First-principles data

When a CoTi$_2$(110) slab in No. 227 (Ti3Co2 termination above CoTi2) is calculated with r²SCAN, the work function is 3.76 eV.